Calculated properties

Crystal, Space group, Method, Volume [Å³ per atom]
cubic BaSrNiSbO₆, "F4̄3m, No. 216", PBEsol, 12.3
monoclinic Sc₃Al₅Ir₄Co₂Ni₂, "Pm, No. 6", PBEsol, 13.7
Ba2Sr8Mg, C2/m, PBEsol, 49.5
cubic Rb₃CrF₆, "Fm3̄m, No. 225", HSE06, 18.8
cubic Ti₆PdSb, "Pm3̄, No. 200", r2SCAN-L, 16.9
monoclinic TaMo₃Se₂S₄Te₂, "Cm, No. 8", r2SCAN+D3(BJ), 20.9
SnGeSeTe, Pm, LDA, 25.3
orthorhombic InB₃N₃P, "Amm2, No. 38", GFN1-xTB (tight binding), 22.4
Ti4N, Pm-3m, r2SCAN, 14.4
rhombohedral MgLa₂FeS₆, "R3̄, No. 148", MACE-MPA-0 (machine-learned potential), 20.4
monoclinic Sr₂Ga₂Al, "C2/m, No. 12", r2SCAN, 26.8
trigonal Ba₃P₂O₂Se₆, "P3̄m1, No. 164", B3LYP, 29.9
rhombohedral CoCu₆, "R3̄, No. 148", HSE06, 12.1
triclinic MgIn₇La₄Pt₂Li₂, "P1, No. 1", PBEsol, 23.3
tetragonal Rh₂PdZn₃, "P4/mmm, No. 123", r2SCAN, 13.5
Mn4PdNi5, Pmmm, PBEsol, 11.9